Computed values

Ga3Zn3V [R-3m], Zn-site Li (Li_Zn), 1 in 12 | PBEsol | substitution energy E_sub: -0.14 eV
perovskite ZrLaNO2, N-site S (SN), 1 in 8 | r2SCAN+D3(BJ) | substitution energy E_sub: 0.73 eV